Computed values

formula, space group, system, functional, remark, result
PtNi2Zn, I-4m2, -, DFT-PBEsol, -, lowest optical-branch frequency at the BZ center (negative for an imaginary mode) 136.0 cm-1
HfAu2Cu, P4/mmm, on the lattice of TaAu2Cu, DFT-r2SCAN, -, lowest optical-branch frequency at the BZ center (negative for an imaginary mode) 83.89 cm-1
MgCu2O4, Pmna, -, DFT-PBEsol, -, lowest optical-branch frequency at the BZ center (negative for an imaginary mode) -166.6 cm-1
rhombohedral Sb2Se2Te, R-3m, "+3% shear, axes [11-20] and [0001]", HSE06+D3, -, lowest optical-branch frequency at the BZ center (negative for an imaginary mode) 44.68 cm-1
Ti4Ta4CrMo, P-1, -2.4% biaxial strain in the (001) plane, PET-MAD-S 1.6 (machine-learned potential), -, lowest optical-branch frequency at the BZ center (negative for an imaginary mode) 87.55 cm-1
cubic AlY3N, Pm-3m, -, DFT (LDA), -, lowest optical-branch frequency at the BZ center (negative for an imaginary mode) 141.1 cm-1
CaLaPt2As2, P-3m1, -, DFT-r2SCAN, -, lowest optical-branch frequency at the BZ center (negative for an imaginary mode) 38.02 cm-1
tetragonal AlIn4CuS8, P-42m, -, DFT-r2SCAN, -, lowest optical-branch frequency at the BZ center (negative for an imaginary mode) 51.37 cm-1
trigonal Mg2SrH6, P-31m, "biaxially strained by -2.25% in the (11-20) plane, cell otherwise fixed", optPBE-vdW, -, lowest optical-branch frequency at the BZ center (negative for an imaginary mode) 86.11 cm-1
Ba2SrCa, F-43m, -, MACE-MPA-0 (machine-learned potential), -, lowest optical-branch frequency at the BZ center (negative for an imaginary mode) 64.44 cm-1
orthorhombic Si2CN4, Aea2, -1.2% [100] uniaxial strain, DFT-PBEsol, -, lowest optical-branch frequency at the BZ center (negative for an imaginary mode) 93.49 cm-1
orthorhombic Sn2Si2CGe3, Amm2, under an applied pressure of 4 GPa, DFT-HSE06, -, lowest optical-branch frequency at the BZ center (negative for an imaginary mode) 43.19 cm-1
hexagonal Ga2Zr, P6/mmm, "+4.5% shear, axes [0001] and [11-20]", DFT-HSE06, -, lowest optical-branch frequency at the BZ center (negative for an imaginary mode) 15.38 cm-1
cubic barium zinc tungstate (Ba2ZnWO6), Fm-3m, "biaxially strained by +3.6% in the (110) plane, cell otherwise fixed", DFT-r2SCAN, -, lowest optical-branch frequency at the BZ center (negative for an imaginary mode) -38.95 cm-1
trigonal BiPtBaO6, P312, -0.5% [11-20] uniaxial strain, DFT-r2SCAN, -, lowest optical-branch frequency at the BZ center (negative for an imaginary mode) 88.32 cm-1
tetragonal Mn4Mg4Si3Ge, I4mm, +1% [110] uniaxial strain, PET-OMat-S (machine-learned potential), not the ground state, lowest optical-branch frequency at the BZ center (negative for an imaginary mode) 113.6 cm-1
trigonal Zn2MgO3, P3m1, +2% (0001) biaxial strain, DFT-PBEsol, -, "lowest optical-branch frequency at the BZ center (negative for an imaginary mode) 79.87 cm-1; lattice thermal conductivity at 300 K, averaged over x, y and z 31.85 W/m·K; 300 K lattice thermal conductivity (LTC) transverse to the c axis 35.25 W/m·K; c-axis component of the lattice thermal conductivity tensor at 300 K 25.03 W/m·K; mean κ_lat of the monoisotopic crystal at T = 300 K 33.98 W/m·K"
cubic HgCsCl3, -, -, DFT-HSE06, -, lowest optical-branch frequency at the BZ center (negative for an imaginary mode) 36.81 cm-1
hexagonal AlAg6In, P-6m2, -, MACE-MPA-0 (machine-learned potential), -, lowest optical-branch frequency at the BZ center (negative for an imaginary mode) 39.85 cm-1
ThCr2Si2-type Rh2BaAs2, I4/mmm, -, SevenNet-l3i5 (machine-learned potential), -, lowest optical-branch frequency at the BZ center (negative for an imaginary mode) 63.36 cm-1
HfZrO4, Cmmm, -, DFT-r2SCAN, -, "lowest optical-branch frequency at the BZ center (negative for an imaginary mode) 113.8 cm-1; lattice thermal conductivity at 300 K, averaged over x, y and z 20.57 W/m·K; mean κ_lat of the monoisotopic crystal at T = 300 K 20.78 W/m·K"
W4S5Se3, P3m1, at 0.5 GPa, GFN1-xTB (tight binding), doubtful: it relaxed to a cell whose proportions differ from the given one's by over 8%, lowest optical-branch frequency at the BZ center (negative for an imaginary mode) 17.29 cm-1
LaCuSi, P63/mmc, -, PET-OMat-S (machine-learned potential), -, lowest optical-branch frequency at the BZ center (negative for an imaginary mode) 80.89 cm-1
orthorhombic ZnRhMg, Amm2, +2% (100) biaxial strain, DFT-PBEsol, -, lowest optical-branch frequency at the BZ center (negative for an imaginary mode) 84.28 cm-1
SnZnS2, P-3m1, -, DFT-r2SCAN, -, lowest optical-branch frequency at the BZ center (negative for an imaginary mode) -102.5 cm-1
V10InGa, C2/m, +2% biaxial strain in the (100) plane, DFT-PBEsol, -, lowest optical-branch frequency at the BZ center (negative for an imaginary mode) 57.39 cm-1
triclinic Ge4RuP4, P1, -3% (001) biaxial strain, DFT-r2SCAN, -, lowest optical-branch frequency at the BZ center (negative for an imaginary mode) 141.9 cm-1
cubic CrMoV2, Fm-3m, -, DFT-HSE06, -, lowest optical-branch frequency at the BZ center (negative for an imaginary mode) 249.4 cm-1
tetragonal ZrHfSi2O8, I-4, -1.2% (001) biaxial strain, DFT-r2SCAN, -, "lowest optical-branch frequency at the BZ center (negative for an imaginary mode) 173.7 cm-1; lattice thermal conductivity at 300 K, averaged over x, y and z 15.11 W/m·K; 300 K lattice thermal conductivity (LTC) transverse to the c axis 17.55 W/m·K; c-axis component of the lattice thermal conductivity tensor at 300 K 10.22 W/m·K; mean κ_lat of the monoisotopic crystal at T = 300 K 15.29 W/m·K"
trigonal Ge6SSeTe4, P3m1, -1% (0001) biaxial strain, rVV10, -, lowest optical-branch frequency at the BZ center (negative for an imaginary mode) 28.88 cm-1
cubic trichromium silicide (Cr3Si), Pm-3n, "biaxially strained by -3.6% in the (110) plane, cell otherwise fixed", DFT-PBEsol, -, lowest optical-branch frequency at the BZ center (negative for an imaginary mode) 234.8 cm-1
cubic PdSi2, Fm-3m, -, PET-OMAD-S (machine-learned potential), -, lowest optical-branch frequency at the BZ center (negative for an imaginary mode) 252.9 cm-1